Calculated properties

compound, symmetry, case, theory, remark, result
Lu3Sb2Se, Immm, -, "Eliashberg theory (on r²SCAN's linear response, with PBEsol's spin-orbit correction)", -, "electronic heat capacity coefficient calculated with r2SCAN, after any correction for spin-orbit interaction 4.75 mJ/(mol K²); anisotropic Eliashberg T_c (r2SCAN, with any spin-orbit correction) 0.0 K; electron-phonon mass enhancement parameter λ 0.26; r2SCAN-based isotropic Migdal–Eliashberg critical temperature corrected for spin-orbit interaction where applicable 0.0 K; r2SCAN λ⟨ω²⟩ with spin-orbit correction where applied 45 meV²; Allen–Dynes logarithmic average frequency 11.4 meV"
TlNa7, "Fm-3m, No. 225", (311) facet, r²SCAN, -, surface energy 0.28 J m-2
ZnCaO2, "Pna2_1, No. 33", -, r²SCAN, -, K_0 87 GPa
InZn2PN4, "I-4, No. 82", -, r²SCAN+rVV10, -, K_0 183 GPa
SnMgP2, "I-42d, No. 122", "gap: HSE06, wavelength: 589, thickness: 500", "an independent-particle absorption spectrum (r²SCAN, shifted to HSE06's gap)", -, computed absorption onset offset E_onset − E_g 0.10 eV; refractive index at 589 nm 3.18; Δn(589 nm) 0.075
Co10Ge3O16, R-3m, -, r²SCAN+U+rVV10, -, enthalpy of formation -1.49 eV per atom
WHfO4, "I4_1/amd, No. 141", -, r²SCAN+U, without scattering by spins, "a-axis lattice thermal conductivity κ_lat at 300 K (r2SCAN+U, phonon BTE) 15.21 W m-1 K-1; r2SCAN+U phonon thermal conductivity in the b direction at 300 K from the Boltzmann transport equation 15.21 W m-1 K-1; c-axis lattice thermal conductivity at 300 K from the Boltzmann transport equation with r2SCAN+U 14.62 W m-1 K-1; largest principal value of the r2SCAN+U BTE lattice thermal conductivity tensor at 300 K 15.21 W m-1 K-1; orientation-averaged κ_ph at 300 K with all elements monoisotopic (Boltzmann transport, r2SCAN with a Hubbard U correction) 15.07 W m-1 K-1"
InAlB2O6, "R-3, No. 148", -, HSEsol, -, enthalpy of formation -2.58 eV per atom